Within HSE06, diffusion of interstitial Si in zinc-blende BN (path: the lowest for long-range travel, charge 0) (remark: not checked against measurements) is found to have a lowest principal value of the saddle's elastic dipole less the ground state's orientation average (positive if it expands the crystal) of -35.1 eV, a middle principal value of the saddle's elastic dipole less the ground state's orientation average (positive if it expands the crystal) of -4.4 eV and a highest principal value of the saddle's elastic dipole less the ground state's orientation average (positive if it expands the crystal) of 59.3 eV. Diffusion of interstitial Sb in monoclinic ZrO₂ (space group P2₁/c) (path: the lowest for long-range travel within one plane, charge -1) was studied in PBEsol (remark: a rival form or path lies close; not checked against measurements), where its lowest principal value of the saddle's elastic dipole less the ground state's orientation average (positive if it expands the crystal) equals -5.2 eV, its middle principal value of the saddle's elastic dipole less the ground state's orientation average (positive if it expands the crystal) equals 10.4 eV and its highest principal value of the saddle's elastic dipole less the ground state's orientation average (positive if it expands the crystal) equals 14.7 eV. Diffusion of interstitial vanadium in sinoite (Si₂N₂O) (path: the lowest for long-range travel along one line, charge +2) was studied in PBEsol (remark: a rival form or path lies close; the supercell may bias an open shell's anisotropy; not checked against measurements), where its lowest principal value of the saddle's elastic dipole less the ground state's orientation average (positive if it expands the crystal) equals 2.1 eV, its middle principal value of the saddle's elastic dipole less the ground state's orientation average (positive if it expands the crystal) equals 4.2 eV and its highest principal value of the saddle's elastic dipole less the ground state's orientation average (positive if it expands the crystal) equals 10.8 eV. Within PBEsol, the Te–vacancy pair moving on the C sublattice in diamond (C) (path: the lowest for long-range travel, charge 0) (remark: depends on the cell's size; the same calculation in r2SCAN missed its lab check) is found to have a lowest principal value of the saddle's elastic dipole less the ground state's orientation average (positive if it expands the crystal) of -37.3 eV, a middle principal value of the saddle's elastic dipole less the ground state's orientation average (positive if it expands the crystal) of 24.3 eV and a highest principal value of the saddle's elastic dipole less the ground state's orientation average (positive if it expands the crystal) of 39.2 eV. The C–vacancy pair moving on the O sublattice in α-quartz GeO₂ (space group P3₁21) (path: the lowest for long-range travel, charge 0) was studied in HSE06 (remark: a rival form or path lies close; the supercell may bias an open shell's anisotropy; not checked against measurements), where its lowest principal value of the saddle's elastic dipole less the ground state's orientation average (positive if it expands the crystal) equals -0.5 eV, its middle principal value of the saddle's elastic dipole less the ground state's orientation average (positive if it expands the crystal) equals 1.5 eV and its highest principal value of the saddle's elastic dipole less the ground state's orientation average (positive if it expands the crystal) equals 8.0 eV. Cr migration by the interstitial mechanism in zinc-blende GaAs (space group F-43m) (path: the lowest for long-range travel, charge +1) was studied in r2SCAN (remark: this method missed its lab check), where its lowest principal value of the saddle's elastic dipole less the ground state's orientation average (positive if it expands the crystal) equals 0.5 eV, its middle principal value of the saddle's elastic dipole less the ground state's orientation average (positive if it expands the crystal) equals 3.5 eV and its highest principal value of the saddle's elastic dipole less the ground state's orientation average (positive if it expands the crystal) equals 3.5 eV. Within PBEsol, Fe migration by the vacancy mechanism in cubic Y2O3 (space group Ia-3) (path: the lowest for long-range travel, on Y's site, paired with a vacancy of Y, charge -3) (remark: a rival form or path lies close; the supercell may bias an open shell's anisotropy; not checked against measurements) is found to have a lowest principal value of the saddle's elastic dipole less the ground state's orientation average (positive if it expands the crystal) of -12.1 eV, a middle principal value of the saddle's elastic dipole less the ground state's orientation average (positive if it expands the crystal) of -4.4 eV and a highest principal value of the saddle's elastic dipole less the ground state's orientation average (positive if it expands the crystal) of 6.9 eV. Within HSE06, Ag migration by the interstitial mechanism in anatase TiO2 (space group I41/amd) (path: the lowest for long-range travel, charge +2) (remark: the supercell may bias an open shell's anisotropy; not checked against measurements) is found to have a lowest principal value of the saddle's elastic dipole less the ground state's orientation average (positive if it expands the crystal) of -6.9 eV, a middle principal value of the saddle's elastic dipole less the ground state's orientation average (positive if it expands the crystal) of 6.1 eV and a highest principal value of the saddle's elastic dipole less the ground state's orientation average (positive if it expands the crystal) of 13.4 eV. Diffusion of interstitial Pt in ZnO (path: the lowest for long-range travel within one plane, charge +1) was studied in PBEsol (remark: a rival form or path lies close; the supercell may bias an open shell's anisotropy; not checked against measurements), where its lowest principal value of the saddle's elastic dipole less the ground state's orientation average (positive if it expands the crystal) equals -2.8 eV, its middle principal value of the saddle's elastic dipole less the ground state's orientation average (positive if it expands the crystal) equals -0.7 eV and its highest principal value of the saddle's elastic dipole less the ground state's orientation average (positive if it expands the crystal) equals 2.0 eV. Within HSE06, diffusion of interstitial Ca in CuAu-I ordered InGaAs₂ (an ordered alloy, path: the lowest for long-range travel within one plane, charge +2) (remark: a rival form or path lies close; not checked against measurements) is found to have a lowest principal value of the saddle's elastic dipole less the ground state's orientation average (positive if it expands the crystal) of -4.4 eV, a middle principal value of the saddle's elastic dipole less the ground state's orientation average (positive if it expands the crystal) of 5.5 eV and a highest principal value of the saddle's elastic dipole less the ground state's orientation average (positive if it expands the crystal) of 7.3 eV. Within r2SCAN, diffusion of interstitial S in bixbyite Sc₂O₃ (path: the lowest for long-range travel, charge +2) (remark: a rival form or path lies close; not checked against measurements) is found to have a lowest principal value of the saddle's elastic dipole less the ground state's orientation average (positive if it expands the crystal) of -10.0 eV, a middle principal value of the saddle's elastic dipole less the ground state's orientation average (positive if it expands the crystal) of -6.8 eV and a highest principal value of the saddle's elastic dipole less the ground state's orientation average (positive if it expands the crystal) of 12.4 eV. Within PBEsol, diffusion of interstitial Pt in MgO (path: the lowest for long-range travel, charge 0) (remark: not checked against measurements) is found to have a lowest principal value of the saddle's elastic dipole less the ground state's orientation average (positive if it expands the crystal) of -4.9 eV, a middle principal value of the saddle's elastic dipole less the ground state's orientation average (positive if it expands the crystal) of -0.2 eV and a highest principal value of the saddle's elastic dipole less the ground state's orientation average (positive if it expands the crystal) of 6.1 eV. Hf migration by the interstitial mechanism in wurtzite BeO (space group P63mc) (path: the lowest for long-range travel within one plane, charge +4) was studied in HSE06 (remark: a rival form or path lies close; not checked against measurements), where its lowest principal value of the saddle's elastic dipole less the ground state's orientation average (positive if it expands the crystal) equals -17.1 eV, its middle principal value of the saddle's elastic dipole less the ground state's orientation average (positive if it expands the crystal) equals 0.8 eV and its highest principal value of the saddle's elastic dipole less the ground state's orientation average (positive if it expands the crystal) equals 21.5 eV. Mo migration by the interstitial mechanism in 3C-SiC (space group F-43m) (path: the lowest for long-range travel, charge +1) was studied in r2SCAN (remark: not checked against measurements), where its lowest principal value of the saddle's elastic dipole less the ground state's orientation average (positive if it expands the crystal) equals -2.6 eV, its middle principal value of the saddle's elastic dipole less the ground state's orientation average (positive if it expands the crystal) equals -1.7 eV and its highest principal value of the saddle's elastic dipole less the ground state's orientation average (positive if it expands the crystal) equals 5.2 eV. Within PBEsol, the Mn–vacancy pair moving on the Ag sublattice in Ag (path: the lowest for long-range travel) (remark: a rival form or path lies close; this method missed its lab check) is found to have a lowest principal value of the saddle's elastic dipole less the ground state's orientation average (positive if it expands the crystal) of -0.2 eV, a middle principal value of the saddle's elastic dipole less the ground state's orientation average (positive if it expands the crystal) of 1.1 eV and a highest principal value of the saddle's elastic dipole less the ground state's orientation average (positive if it expands the crystal) of 5.9 eV. Within r2SCAN, diffusion of interstitial Al in zinc-blende ZnS (path: the lowest for long-range travel, charge +1) (remark: a rival form or path lies close; not checked against measurements) is found to have a lowest principal value of the saddle's elastic dipole less the ground state's orientation average (positive if it expands the crystal) of -2.5 eV, a middle principal value of the saddle's elastic dipole less the ground state's orientation average (positive if it expands the crystal) of -0.6 eV and a highest principal value of the saddle's elastic dipole less the ground state's orientation average (positive if it expands the crystal) of 11.5 eV. Mo migration by the vacancy mechanism in theta-TaN (space group P-6m2) (path: the lowest for long-range travel within one plane, on Ta's site, paired with a vacancy of Ta) was studied in RPBE (remark: a rival form or path lies close; not checked against measurements), where its lowest principal value of the saddle's elastic dipole less the ground state's orientation average (positive if it expands the crystal) equals 4.1 eV, its middle principal value of the saddle's elastic dipole less the ground state's orientation average (positive if it expands the crystal) equals 11.4 eV and its highest principal value of the saddle's elastic dipole less the ground state's orientation average (positive if it expands the crystal) equals 17.2 eV. Within DD-r2SCAN, Cl migration by the vacancy mechanism in HfSiO4 (space group I41/amd) (path: the lowest for long-range travel, on O's site, paired with a vacancy of O, charge +1) (remark: not checked against measurements) is found to have a lowest principal value of the saddle's elastic dipole less the ground state's orientation average (positive if it expands the crystal) of -13.2 eV, a middle principal value of the saddle's elastic dipole less the ground state's orientation average (positive if it expands the crystal) of -4.4 eV and a highest principal value of the saddle's elastic dipole less the ground state's orientation average (positive if it expands the crystal) of 14.4 eV. Within RPBE, the Re–vacancy pair moving on the Co sublattice in alpha-Co (path: the lowest for long-range travel) (remark: a rival form or path lies close; this method missed its lab check) is found to have a lowest principal value of the saddle's elastic dipole less the ground state's orientation average (positive if it expands the crystal) of -1.5 eV, a middle principal value of the saddle's elastic dipole less the ground state's orientation average (positive if it expands the crystal) of 3.3 eV and a highest principal value of the saddle's elastic dipole less the ground state's orientation average (positive if it expands the crystal) of 6.4 eV. The S–vacancy pair moving on the O sublattice in polar orthorhombic HfO₂ (space group Pca2₁) (path: the lowest for long-range travel along one line, charge 0) was studied in PBEsol (remark: a rival form or path lies close; not checked against measurements), where its lowest principal value of the saddle's elastic dipole less the ground state's orientation average (positive if it expands the crystal) equals -2.1 eV, its middle principal value of the saddle's elastic dipole less the ground state's orientation average (positive if it expands the crystal) equals 14.6 eV and its highest principal value of the saddle's elastic dipole less the ground state's orientation average (positive if it expands the crystal) equals 19.9 eV. Within r2SCAN, Cl migration by the vacancy mechanism in θ-Al2O3 (space group C2/m) (path: the lowest for long-range travel along one line, on O's site, paired with a vacancy of O, charge +1) (remark: a rival form or path lies close; a doubtful electronic state; not checked against measurements) is found to have a lowest principal value of the saddle's elastic dipole less the ground state's orientation average (positive if it expands the crystal) of -9.3 eV, a middle principal value of the saddle's elastic dipole less the ground state's orientation average (positive if it expands the crystal) of 7.9 eV and a highest principal value of the saddle's elastic dipole less the ground state's orientation average (positive if it expands the crystal) of 13.3 eV. Within HSE06, the Be–vacancy pair moving on the La sublattice in hexagonal La₂O₃ (path: the lowest for long-range travel within one plane, charge -4) (remark: the pair may not be bound; a rival form or path lies close; not checked against measurements) is found to have a lowest principal value of the saddle's elastic dipole less the ground state's orientation average (positive if it expands the crystal) of 4.7 eV, a middle principal value of the saddle's elastic dipole less the ground state's orientation average (positive if it expands the crystal) of 5.6 eV and a highest principal value of the saddle's elastic dipole less the ground state's orientation average (positive if it expands the crystal) of 22.8 eV. Within DD-r2SCAN, diffusion of interstitial P in rhombohedral LaAlO₃ (space group R3̄c) (path: the lowest for long-range travel, charge -1) (remark: rough, as the host's stress is far from linear; depends on the cell's size; a rival form or path lies close; not checked against measurements) is found to have a lowest principal value of the saddle's elastic dipole less the ground state's orientation average (positive if it expands the crystal) of 0.7 eV, a middle principal value of the saddle's elastic dipole less the ground state's orientation average (positive if it expands the crystal) of 7.6 eV and a highest principal value of the saddle's elastic dipole less the ground state's orientation average (positive if it expands the crystal) of 16.0 eV. Within r2SCAN, Ni migration by the vacancy mechanism in rock-salt TaC (space group Fm-3m) (path: the lowest for long-range travel, on Ta's site, paired with a vacancy of Ta) (remark: a rival form or path lies close; not checked against measurements) is found to have a lowest principal value of the saddle's elastic dipole less the ground state's orientation average (positive if it expands the crystal) of 2.3 eV, a middle principal value of the saddle's elastic dipole less the ground state's orientation average (positive if it expands the crystal) of 12.2 eV and a highest principal value of the saddle's elastic dipole less the ground state's orientation average (positive if it expands the crystal) of 25.9 eV.